Calculated properties

N on O's site in amorphous In-Zn oxide (In:Zn = 1:2), charge +1, as N bonded to an O, with O bonded to Zn at 2.01 Å, In at 2.15 Å, Zn at 2.25 Å, In at 2.65 Å, and N bonded to Zn at 2.02 Å, In at 2.17 Å, In at 2.34 Å / DFT (r2SCAN) (remark: a learned potential made the glass) / d(O–N) 1.553 Å / largest harmonic vibrational wavenumber with only the defect atoms free to move 710 cm-1 / Bader charge on that O atom -0.93 e / Bader charge on that N atom -0.87 e
reaction Ru(dmbd)(CO)2* → Ru(dmbd)(CO)* + CO* on Al-terminated RuAl(100), dmbd: 2,3-dimethylbutadiene / rev-vdW-DF2 (remark: this method missed its lab check) / activation energy from the adsorbed reactant 0.49 eV
Al(CH2CHCH2)(C2H5)2 adsorbed on the Al/Ni-terminated NiAl(110) surface / rev-vdW-DF2 / ΔE_ZPE,ads -0.02 eV / total net Bader charge summed over the adsorbate atoms -0.30 e / work function change upon adsorption at one adsorbate per 0.94 nm² -0.54 eV / harmonic ν_max of the adsorbate 3063 cm-1
amorphous Ga-Zn-O with Ga:Zn = 2:1, nearest metal to an H on metal at an O vacancy holding one H (charge -1; with two electrons trapped on metals) / LAK ΔSCF on r²SCAN geometries (remark: not checked against measurements; a learned potential made the glass; without the cell's charged background, about 0.2 eV higher per unit of positive charge; most sites are probably less stable than at charge +1) / mean Ga 2p core-level binding-energy shift over 4 Ga sites (relative to the Ga mean in the defect-free film) -0.36 eV / Ga 2p XPS binding-energy shift from the element's average in the defect-free film (lowest of 4 sites occupied by Ga) -0.81 eV / highest Ga 2p core-level shift among 4 Ga sites, relative to the mean Ga 2p binding energy of the defect-free film 0.08 eV
rearranged fluorinated m-ZrO2(-111) with surface F, after 0.8 O/nm² are each replaced by 2 F, cell area 1.33 nm² / RPBE//r²SCAN+rVV10 (remark: a rebuilt layer, which a real surface needn't reach) / change in the vacuum level from the unmodified surface, with potentials aligned deep in the slab 0.08 eV
a-SiO2 (4.1 OH/nm²), tetrakis(dimethylamido)zirconium adsorbed on a full inhibitor layer of bis(dimethylamino)dimethylsilane (bound by SiMe2(NMe2)2 + H* → SiC4H12N* + C2H7N; 2.1 per nm²), less one molecule per cell,, supercell area of 1.45 nm² / r²SCAN+rVV10 (remark: one patch of a glass that a learned potential made; the reference layer relaxed to a lower form; the slab has a lower form) / nearest-neighbour distance from the molecule's H to surface O 2.41 Å / Δz of the precursor's Zr from the undisturbed layer's top heavy atom, positive above it 0.4 Å / net Bader charge on the adsorbed molecule 0.02 e
gaseous Co(SiCl3)(CO)2, name: dicarbonyl(trichlorosilyl)cobalt / ωB97M-V without VV10//ωB97X-D3(BJ) (remark: not checked against measurements; a ground state's spin is unsure) / mean static electronic polarisability 19.3 Å^3
a-InGaZnO4 obtained at a quenching rate of 270 K ps⁻¹, Zn atom (bonded to 6 O; to 5 O without the defect; 2.98 Å from the defect) at interstitial H (charge -1; as H on metal; nearest metals Ga at 1.6 Å, Ga at 2.2 Å, In at 2.2 Å, Ga at 2.8 Å and Zn at 3.0 Å) / HSE06 on r²SCAN geometries (remark: such values missed their lab check; a learned potential made the glass; usually not the lowest form at this charge) / nuclear quadrupole coupling constant C_Q of ⁶⁷Zn 24.5 MHz
tetragonal (P42/nmc) phase of Hf0.5Zr0.5O2 doped with Mg on 6.25% of cation sites, with 3.12% of the O sites vacant for charge compensation, film constrained in plane to the (111) net of the polar phase, biaxially strained by +2%, own lowest-energy orientation, alloy modeled by one Hf15Zr15Mg2O62 SQS / r²SCAN+rVV10 (remark: the tetragonal cell is distorted, and is tetragonal only on average) / average Bader charge of Mg 1.77 e / average Bader charge of Hf 2.72 e / average Bader charge of Zr 2.69 e / average Bader charge of O -1.37 e
T-phase (P42/nmc) Hf0.5Zr0.5O2 (110) film with 4 layers of metal ions and vacuum on both sides, top and bottom each with 2 replacement(s) of one O by 2 F per 26 Å² cell, alternating atomic layers of Hf and Zr, (hkl) in the 3.6 × 3.6 × 5.2 Å setting / r²SCAN+rVV10 (remark: not checked against measurements; the film left that phase as it relaxed, and what it became depends on the search; the bare film was held to its symmetry) / reaction energy relative to the bare film per O replaced by 2 F, consuming HF and releasing H2O (negative if favorable) -3.226 eV
180° polarization domain wall on (11-20) in wurtzite-structure Al0.583Ga0.417N, armchair inversion domain wall, one random 240-site supercell / r²SCAN+rVV10 / a-axis length of the single-domain crystal 3.132 Å / c-axis lattice constant of the single-domain state 5.066 Å
reaction Rh(cod)(Cp)* → Rh(cod)* + (Cp)* on Rh(111) precovered with 5.1 H per nm², 1.57 nm² cell, cod: 1,5-cyclooctadiene / optB88-vdW//rev-vdW-DF2 (remark: the same calculation in rev-vdW-DF2 missed its lab check on clean surfaces' barriers; the path may rise further; any barrier to entering the layer is left out; only an estimate, as no saddle converged) / saddle-point energy with respect to the gaseous reactant -0.97 eV
otherwise H-covered Si(110), reaction GeH3SiH3(g) → GeH3* + SiH3* (dissociative adsorption) at two bonded surface atoms (bare Si and bare Si), 1.25 nm² cell / RPBE//r²SCAN+rVV10 (remark: not checked against measurements) / pre-reaction adsorption energy (negative = energetically favorable) 0.14 eV / ΔE_rxn (separated reactants → product) -1.50 eV
In-Ga-Zn oxide (amorphous, 2:1:1 metal atomic ratio), Ga atom (bonded to 4 O at 1.85 to 2.00 Å), pristine, quenched model 6 / LAK on r²SCAN geometries (remark: such values missed their lab check; a learned potential made the glass) / ⁷¹Ga NMR quadrupolar coupling parameter C_Q 21.9 MHz
bare Mo(110), C atom (in C6H6N; bonded to H and 2 C, and to Mo of the surface; C-C 1.43 to 1.46 Å, C-surface Mo 2.25 Å; one of 2 alike) of the adsorbed product of the step aniline → NHPh* + H* (aniline dissociates at a bond to H), coverage 0.89 per nm² / RPBE ΔSCF on r²SCAN+rVV10 geometries (remark: not checked against measurements; the product may have lower forms) / C 1s XPS chemical shift, vacuum-referenced by adding the adsorbate-free surface's work function, with respect to C bound to H and 2 C in gas-phase aniline (1.39 and 1.40 Å from its heavy neighbours) -1.37 eV
the gas-phase dissociative electron attachment e⁻ + HfF2Cl → HfF2⁻ + Cl / B2GP-PLYP-D3(BJ)//ωB97X-D3(BJ) (remark: not checked against measurements) / thermodynamic energy threshold E_thr at 0 K 4.27 eV
gas-phase dissociative ionization e⁻ + Si(O)Me2 → SiMe2⁺ + O + 2 e⁻ / PBE0-D3(BJ)//ωB97X-D3(BJ) (remark: not checked against measurements) / thermodynamic energy threshold E_thr at 0 K 14.04 eV
hydrogen interstitial near the heterointerface of an amorphous Al2O3 film on amorphous In3GaZn2O8, 5.8 Å from interface 1 in a-Al2O3, bonded to 1 O for q = +1 and to 2 Al for q = -1 / DFT (r2SCAN) (remark: one site in one model; shallow levels aren't counted; its depth differs with its charge) / stable charge q between the valence and conduction band edges of a-In3GaZn2O8 1 e
RhSi in Pnma, orthorhombic, boron-for-silicon substitution / DFT (r2SCAN) / ΔV_rel, 192-site supercell -6.3 Å^3 / minimum interatomic distance between the defect atom and Rh 2.30 Å / Bader charge of the B defect atom -0.03 e
wurtzite AlN doped with Hf (6.25% of cation sites), charge-compensated by cation vacancies (2.08% of cation sites), (0001)-oriented film at +3% biaxial strain, single Al44Hf3N48 special quasirandom structure, monodomain / DFT-LDA (remark: the same calculation in r2SCAN+rVV10 missed its lab check) / effective piezoelectric coefficient d33,f of a clamped film along the film normal 13.77 pm/V
c-BN, interstitial hydrogen, charge state q = 0, spin S = 1/2 / PBEsol (partly with r²SCAN force constants) + T-matrix and Boltzmann transport (remark: the same calculation in r2SCAN missed its lab check; leaves out scattering by the defect's spin or reorientation; from a small supercell, whose images affect the defect strongly) / concentration of defects at which the phonon thermal conductivity at 300 K falls by 10% 1.5e+19 cm⁻³ / concentration of defects at which the phonon thermal conductivity at 300 K falls by 50% 2.5e+20 cm⁻³
gaseous SiH2(OH)2, name: dihydroxysilane / ωB97M-V//ωB97X-D3(BJ) / energy of the relaxed cation relative to the cation at the neutral geometry -0.86 eV
otherwise H-covered 3C-SiC(001)-2×1, loss peak (mostly the Si-H stretch of SiH bonded to two C and Si) in the infrared difference spectrum (after less before, reacting groups only, field normal to the surface, 20 cm-1 line width) of the step C2H2(g) → C2H2* (at the two atoms of one dimer (bare Si and bare Si)), simulation cell of 1.5 nm² / r²SCAN+rVV10 (remark: not checked against measurements; the product may have lower forms) / integrated IR intensity of a single line as high as the loss peak, per cell 7.3 km/mol
an isolated pair of neutral Ca and Ba atoms, lowest electronic state found, head-on collision, by centre-of-mass energy / scalar-relativistic ωB97M-V (remark: not checked against measurements) / distance of closest approach at 3000 eV 0.422 Å
splitting of a free PFBr2 molecule into neutral PFBr and Br fragments / CCSD(T)//ωB97X-D3(BJ) (remark: not checked against measurements) / ΔE_diss(0 K) 2.71 eV
amorphous In-Zn-O with In:Zn = 5:1, O atom (bonded to 3 In and 1 Zn; 3.38 Å from the defect) at an O vacancy holding two H (charge +2; as one H on metal and a hydroxyl; the missing O was bonded to 3 In; nearest metals In at 2.1 Å, In at 2.1 Å, In at 2.3 Å, In at 3.4 Å and In at 3.6 Å) / DFT (r2SCAN) (remark: not checked against measurements; a learned potential made the glass; includes a lasting rearrangement of the glass; without the cell's charged background, about 0.2 eV higher per unit of positive charge; with the core hole its sign may differ) / initial-state chemical shift of the O 1s binding energy from its mean in the defect-free film -0.38 eV / ΔEB(O 1s, initial state) with respect to the same site in the defect-free cell 0.12 eV
originally bare (10-10) face of wurtzite-type ZnO after uptake of 6.0 HCl molecules per square nanometer, removal of one surface atom as ZnCl2(g), cell area 1.34 nm² / r²SCAN+rVV10 (remark: not checked against measurements; an upper bound) / removal energy at the easiest site found, with any ligands taken from the surface 2.39 eV
the aqueous cleavage of the Si-N bond of SiCl(OH)2-NHSiH3 (a cluster model of nitride with leftover Cl) by HF, 3 further explicit waters, etchant at 1 mol/L, associative path / ωB97M-V/SMD//B3LYP-D4 (remark: this method missed its lab check) / reactant complex (RC) electronic energy relative to infinitely separated reactants -36.9 kJ/mol / Eel(TS1) − Eel(separated reactants) for Si–F bond formation with 2 H transfers -16.8 kJ/mol / electronic energy of adduct IM1 with respect to the separated reactants -59.8 kJ/mol / electronic energy of the hydrogen-transfer transition state (TS2) referenced to the infinitely separated reactants -48.3 kJ/mol / electronic energy ΔE of intermediate 2 (adduct) referenced to the free reactants -86.5 kJ/mol / electronic energy of the third transition state (Si–N bond breaking) with respect to the separated reactants -69.2 kJ/mol
monoclinic HfO2 in P21/c, monoclinic, chromium-for-hafnium substitution, net spin moment: 2 μB for charge +2, 1 μB for charge +1 / hybrid DFT (HSE06) (remark: the same atoms are lower as another defect; such values missed their lab check) / effective phonon energy ħΩ in charge state +2, along the +2/+1 configuration coordinate 24 meV / relaxation energy in charge state +1, from the equilibrium geometry of charge state +2 1.15 eV / dimensionless Huang–Rhys coupling constant S for the defect relaxing in charge state +1 from its charge +2 geometry 37 / effective phonon energy ħΩ in charge state +1, along the +2/+1 configuration coordinate 26 meV / emission bandwidth at 0 K for electron capture by a center of charge +2 0.45 eV
OsOCl⁺ formation from gas-phase OsOCl2 (e⁻ + OsOCl2 → OsOCl⁺ + Cl + 2e⁻) / B2GP-PLYP-D3(BJ)//ωB97X-D3(BJ) (remark: not checked against measurements; includes a large, rough spin-orbit shift; a ground state's spin is unsure) / thermodynamic energy threshold E_thr at 0 K 13.18 eV
amorphous In-Ga-Zn oxide (In:Ga:Zn = 1:1:4), In atom (neighbours O at 2.03, 2.05, 2.08 and 2.10 Å; nearest metal Zn at 3.00 Å; 5.07 Å from the defect) at an O vacancy (charge +1; the missing O was bonded to 3 Zn; nearest metals Zn at 1.9 Å, Zn at 1.9 Å, Zn at 2.5 Å, Zn at 3.0 Å and Zn at 3.0 Å) / LAK on r²SCAN geometries (remark: not checked against measurements; a learned potential made the glass; it may ionize in a larger cell; the isotropic part lacks core polarization; this form is never the stable one in HSE06) / a_iso(¹¹⁵In) 200 MHz / A_min(¹¹⁵In) (hyperfine principal value of smallest magnitude) 197 MHz / intermediate-magnitude principal value of the ¹¹⁵In hyperfine tensor 197 MHz / largest-magnitude eigenvalue of the In-115 hyperfine matrix 204 MHz
the gas-phase dissociative electron attachment e⁻ + AlMe2(OPh) → AlMe(OPh)⁻ + CH3 / B2GP-PLYP-D3(BJ)//ωB97X-D3(BJ) (remark: not checked against measurements) / thermodynamic energy threshold E_thr at 0 K 2.10 eV